Compound & Space group & System & Method & Remark & Mean electron effective mass [m_e] \\
\hline
Sc$_{2}$S$_{2}$Se & P-3m1 & - & LDA & doubtful & 1.33 \\
TiMg$_{2}$GeO$_{6}$ & R3 & using the Mg$_{2}$SnGeO$_{6}$ cell parameters & PBE & doubtful & 2.08 \\
Pb2ZrHfO6 & R3m & -0.8% uniaxial strain along [0001] & LDA & - & 0.32 \\
ZnSnO$_{2}$ & P4mm & pressurized to 6 GPa & LDA & doubtful: it relaxed to a cell whose proportions differ from the given one's by over 8% & 0.60 \\
SnLi$_{8}$O$_{6}$ & R-3 & (10-10) in-plane biaxial strain of -1% & PBEsol & - & 0.61 \\
ordered In$_{0.5}$Al$_{1.5}$O$_{3}$ & R3 & - & LDA & - & 0.37 \\
Ta$_{2}$ScYO$_{8}$ & P2 & (001) in-plane biaxial strain of +0.8% & GLLB-SC & doubtful & 2.19 \\
Al$_{2}$BN$_{3}$ & P3m1 & pressurized to 2 GPa & mBJ & - & 0.40 \\
LiBr & Fm-3m & using the LiCl cell parameters & LDA & - & 0.30 \\
WMo3Te8 & Imm2 & - & r2SCAN+rVV10 & doubtful & 0.48 \\
Ga$_{2}$ScYN$_{4}$ & Cm & - & PBE & - & 0.18 \\
PbGe2SiO8 & C2 & +1% uniaxial strain along [100] & PBE & - & 0.69 \\
MgSiP$_{2}$ & Pna2$_{1}$ & - & AM05 & - & 0.52 \\
Zr$_{8}$O$_{13}$ & R-3 & - & vdW-DF2 & doubtful & 0.76 \\
Zr2S3Se & - & sheet, +1.6% biaxial strain in its plane & GFN1-xTB (tight binding) & doubtful & 5.29 \\
ordered Hf$_{0.5}$Zr$_{0.5}$O$_{2}$ & Pc & (001) in-plane biaxial strain of -1.6% & PBEsol & doubtful & 1.58 \\
MgSnCdO$_{3}$ & P4mm & pressurized to 6 GPa & r²SCAN & doubtful & 0.38 \\
SnSi$_{5}$ & P2$_{1}$/m & (001) biaxial strain, ε$_{∥}$ = +2%, ε$_{⊥}$ = 0 & LDA & doubtful: the gap is so narrow that the bands may be inverted & 0.32 \\
AuSbAsBr & R3m & - & PBE+D3(BJ) & - & 0.39 \\
HfSc$_{2}$BaO$_{6}$ & R32 & - & PBE & - & 0.50 \\
AlSc$_{2}$InN$_{4}$ & P3m1 & - & r²SCAN & - & 0.31 \\
Sc$_{2}$MgO$_{4}$ & I4/mmm & - & r²SCAN & - & 0.83 \\
CdSSe$_{4}$ & Pmn2$_{1}$ & uniaxial strain ∥ [100]: -0.8% & LDA & - & 0.29 \\
HfPtSe4 & P2/m & - & r2SCAN+rVV10 & doubtful: the gap is so narrow that the bands may be inverted & 0.34 \\